Calculated properties

[transition-state theory on r2SCAN+rVV10] Cu(100) (clean surface), reaction MoCl5 → MoCl4* + Cl*, 1.01 nm² cell, gas at 10 Pa (remark: this method missed its lab check on sticking probabilities; the product can fall back, so it assumes a further step that takes 1 s; the saddle may be that of another motion): log10 of net reaction events per site per second at 150 °C, disregarding competing reactions = 4.1, log10 of net reaction events per site per second at 250 °C, disregarding competing reactions = 3.9, log10 of net reaction events per site per second at 350 °C, disregarding competing reactions = 3.5, log10 of net reaction events per site per second at 450 °C, disregarding competing reactions = 3.1
[r2SCAN+rVV10] bare amorphous HfO2, tricarbonyl(trimethylenemethane)ruthenium adsorbed on a full inhibitor layer of aniline (bound by aniline → C6H6N* + H*; 1.7 per nm²), 1.19 nm² cell (remark: one patch of a glass that a learned potential made): d_min(O_molecule–Hf_surface) = 3.33 Å, height of the precursor Ru atom above the topmost heavy atom of the undisturbed layer = 0.0 Å, net molecular charge in the adsorbed state (Bader partitioning) = -0.02 e
[r2SCAN+rVV10] Ru(0001), with a full layer of H in fcc hollows, reaction Hf(NEtMe)4 → Hf(NEtMe)3* + NEtMe* (Hf(NEtMe)4 = tetrakis(ethylmethylamido)hafnium), 1.01 nm² cell (remark: this method missed its lab check on barriers; a lower path may exist; crowded by its periodic images): barrier height measured from the adsorbed state = 1.21 eV, apparent barrier (transition state vs. separated reactants) = -0.05 eV
[transition-state theory on rev-vdW-DF2//r2SCAN+rVV10] W(110) (clean surface), MoF6 adsorbed on a full inhibitor layer of ethanol (bound by EtOH → C2H5O* + ½ H2; 6.7 per nm²), 1.48 nm² cell (remark: not checked against measurements; it binds more strongly between the inhibitors; the adsorbed precursor is ionized, so this holds only at about one per cell; with estimated vibrations): Arrhenius E_des for intact molecular desorption at 400 °C = 1.44 eV, log10 of the molecular desorption rate constant in s⁻¹ at 250 °C = 1.4, log10 of the molecular desorption rate constant in s⁻¹ at 400 °C = 4.5, log10 of the molecular desorption rate constant in s⁻¹ at 550 °C = 6.5
[transition-state theory on optB88-vdW//r2SCAN+rVV10] TiN(100) (clean surface), reaction Mo(cht)(CO)3 → Mo(cht)(CO)2* + CO* (and then CO leaves to the gas; Mo(cht)(CO)3 = tricarbonyl(cycloheptatriene)molybdenum) at a full inhibitor layer of acetylacetone (enol) (bound by Hacac → C5H7O2* + ½ H2; 3.4 per nm²), less one molecule per cell,, 1.78 nm² cell, gas at 10 Pa (remark: not checked against measurements; a spectator ligand has slipped on or left its metal; with estimated vibrations): Arrhenius activation energy for reaction from the adsorbed state (250 °C) = 1.24 eV, log k (base 10, k in s⁻¹) for the surface reaction from the adsorbed state at 250 °C = 1.2, log10 k_r (reverse reaction, k_r in s⁻¹) at 250 °C = 6.9, E_A (Arrhenius) for volatile product desorption at 250 °C = 0.93 eV, log10(k_des/s⁻¹) of the gaseous product at 250 °C = 6.9, log10 of the reactive uptake coefficient at 250 °C = -12.5
[optB88-vdW//r2SCAN+rVV10] (101) surface of α-cristobalite SiO2 with an areal chlorine density of 4.9 nm⁻², reaction MoOCl4 → MoOCl4(Cl)* (in which the surface's Si-Cl bond parts, with what it took from the surface in brackets), 1.63 nm² cell (remark: not checked against measurements): reaction energy from the separated reactants to the adsorbed products = -0.39 eV
[transition-state theory on rev-vdW-DF2//r2SCAN+rVV10] amorphous Si3N4 with 4.3 F and 4.3 NH per nm², reaction N-H* + Hf(NEtMe)4 → N-Hf(NEtMe)3* + HNEtMe (Hf(NEtMe)4 = tetrakis(ethylmethylamido)hafnium), 1.16 nm² cell, gas at 10 Pa (remark: this method missed its lab check on sticking probabilities; crowded by its periodic images; its edge-sharing tetrahedra may be unusually reactive; one patch of a glass that a learned potential made; the slab has a lower form; with estimated vibrations): log10 of net reaction events per site per second at 150 °C, disregarding competing reactions = 1.6, log10 of net reaction events per site per second at 250 °C, disregarding competing reactions = 0.5, log10 of net reaction events per site per second at 350 °C, disregarding competing reactions = -0.3, log10 of net reaction events per site per second at 450 °C, disregarding competing reactions = -0.8